[r2SCAN+rVV10] pristine Cu(111), C atom (in C6H5CoO; bonded to H, 2 C and Co; one of 5 alike) of the adsorbed product of the step CoCp(CO)2 → Co(C5H5)(CO)* + CO*, adsorbed at a surface density of 1.14 × 10¹⁴ per cm² (remark: not fully relaxed in its magnetic state; the product may have lower forms): bond length d(C-H) = 1.08 Å, smallest bonded C–C distance = 1.42 Å, max. C-C bond distance = 1.43 Å, bond length d(C-Co) = 2.11 Å, Δz above the uppermost heavy atom of the adsorbate-free surface = 3.1 Å
[HSE06 on r2SCAN geometries] amorphous indium gallium zinc oxide with an atomic ratio of In:Ga:Zn = 1:2:1, In atom (bonded to 5 O; 2.97 Å from the defect) at interstitial H (charge +1; as a hydroxyl; nearest metals In at 2.6 Å, Zn at 2.7 Å, In at 2.8 Å, Zn at 2.9 Å and In at 3.0 Å) (remark: such values missed their lab check, which had only other elements; a learned potential made the glass; the sign means little, as η is near 1): ¹¹⁵In quadrupolar coupling constant C_Q = -275 MHz
[DD-PBE0 on r2SCAN geometries] interstitially incorporated W in amorphous Si4O5N2, Fermi level in the centre of the gap (remark: not checked against measurements; a learned potential made the glass; no lower charge was tried): energetically favored charge state = 0.00 e
[r2SCAN-D4/SMD//B3LYP-D4] Ge-Ge bond scission of the Ge model cluster GeH(GeH3)(OH)-GeH3 by F⁻ in the presence of NH4⁺ in water, with 3 extra waters treated explicitly, 1 mol L⁻¹ preassembled etchant, direct pathway involving no adduct (remark: this method missed its lab check; the change with temperature is unreliable; ωB97M-V's barriers for Ge and SiGe are far above those from measured etch rates): log10 of the reaction rate per bond in 1/s from the Eyring equation at 80 °C with the preassociated etchant complex at 1 M = -5.9
[r2SCAN+rVV10] hydroxylated anatase TiO2(001), with 4.7 terminal OH per nm², N atom (in C5H9N2, which has no bond to the surface; bonded to 3 C; one of 2 alike) of reacted 1,3-dimethylimidazol-2-ylidene (turned into C5H9N2 (with H from the slab, with no bond to the surface)), coverage 0.78 per nm² (remark: the real surface's full reconstruction is left out; other products may be lower): minimum N–C bond length = 1.33 Å, N-C bond length (max) = 1.46 Å, Δz above the uppermost heavy atom of the adsorbate-free surface = 1.9 Å
[r2SCAN + transition-state theory] H interstitial in amorphous In-Sn-Zn-O (In:Sn:Zn = 4:1:1), averaged over sites (remark: a learned potential made the glass; not checked against measurements; leaves out hops that are too fast for the theory, which lowers the mean): log10 of the proton hop rate (s⁻¹) to another O, lowest-barrier hop, charge state +1, 400 °C = 9.1
[RPBE//r2SCAN+rVV10] bare Pt(111), reaction Pt(MeCp)Me3 → Pt(MeCp)Me2* + Me* (dissociative adsorption), 1.07 nm² cell (remark: r2SCAN+rVV10 missed its lab check on barriers; a higher saddle may lie on the way; crowded by its periodic images; its electronic state is in doubt): transition state energy with respect to the isolated reactants = 1.09 eV, reverse activation energy = 0.71 eV
[r2SCAN+rVV10] polar orthorhombic (Pca21) Hf0.25Zr0.75O2 with Ga on 12.5% of the cation sites and compensating vacancies on 3.12% of the O sites, stress-free, one quasi-random Zr21Hf7Ga4O62 cell (remark: not checked against measurements; the polar phase is strongly distorted): cell parameter a = 5.258 Å, b = 5.028 Å, lattice constant c = 5.070 Å